First-principles data

Q: What does DFT (PBEsol) give for GaSc₅Y₂N₈ (space group C222) (remark: doubtful: the gap is so narrow that the bands may be inverted)?
A: The directionally averaged hole effective mass (harmonic mean) is 0.323 m_0.

Q: What does PBE+D3(BJ) give for WZrS4 (space group P-6m2) (on the lattice of WMoS4)?
A: The mean nearest-neighbour (NN) spacing is 2.443 Å and the Zr-site bond length averaged over the 6 nearest neighbours is 2.482 Å.